Computed values

With PBE, we obtain for double perovskite BaNdCo2O6 a shear modulus of 66 GPa and a Young's modulus of 174 GPa.
Calculations on Cs3CoFe3O8 [#1] with r2SCAN+U yield a largest atomic moment of 3.65 μB, a magnetisation of 0.00 T and a lead of parallel spins over the best other order of -478 meV per magnetic atom.
With r2SCAN, we obtain for YPtSb [F-43m] a magnetic moment of 0.00 μB per atom.
With r2SCAN+D4, we obtain for SbTeF [P63mc] a formation energy of -1.04 eV per atom.